DFT results

When an In atom (bonded to 6 O at 2.10 to 2.33 Å) in amorphous In-Zn oxide (In:Zn = 5:1) (defect-free, quenched sample 7) is calculated with LAK on r2SCAN geometries (remark: such values missed their lab check, which had only other elements; a learned potential made the glass), the ¹¹⁵In quadrupolar coupling constant C_Q is -164 MHz.